With HSE06, we obtain for a pair made of a W substitutional on Hf and a Mg substitutional on Hf in hafnium zirconate (space group Pc) (polar orthorhombic phase, Hf and Zr in alternate (001) planes, charge +1, spin 1/2, about C1 symmetry, nucleus: O with 1 Mg at 2.10 Å, 1 Hf at 2.28 Å and 1 Zr at 2.28 Å, with the most spin) a l = 1 component of the spin population in the atom's PAW sphere of 0.696 electrons.

With rev-vdW-DF2, we obtain for the band of the antisymmetric C-H stretch of CH3 bonded to C (2 modes per cell) at the reacting site after the step O-H* + O-Si(nPr)Cl2* → (O)2Si(nPr)Cl* + HCl (earlier: Si(nPr)Cl3 binds at O-H and loses Cl as HCl) on amorphous SiO2 with 4.1 OH per nm² (1.5 nm² cell) (remark: not checked against measurements; one small patch, and a learned potential made the glass; the product may have lower forms) an IIR per cell (E ⊥ surface) of 3.7 km/mol.

With r²SCAN molecular dynamics, we obtain for the recoil ejection of Cl from the surface of (100) face of silicon, 2×1 reconstructed and covered with one hydrogen per dimer atom, after gaining 3.4 HCl units per square nanometer (kick along the outward normal to the Cl atom, which has 1 Cl-Si bond to the surface and is outermost, 1.18 nm² cell at 0 K, one trajectory after a recoil of 4.685 eV, the departing fragment being the kicked atoms with any ligands that hung on them, less any that have broken away) a peak binding force on the escaping fragment of 2.78 eV/Å and a rise of the departing fragment at the peak restoring force of 1.98 angstrom.

With r²SCAN with HSE06 band edges, we obtain for an Au substitutional on Al in Al₇GaN₈ (space group Cm) (ordered alloy, 2a site coordinated by 4 N at an average distance of 1.90 Å, under the growth conditions most favorable for this defect, Δμ_Au = -0.17 eV and Δμ_Al = -2.23 eV relative to the elemental phases) (remark: an unsure finite-size correction; not checked against measurements) a formation energy E_f of the defect with charge -3 for a Fermi level at the top of the valence band of 17.68 eV.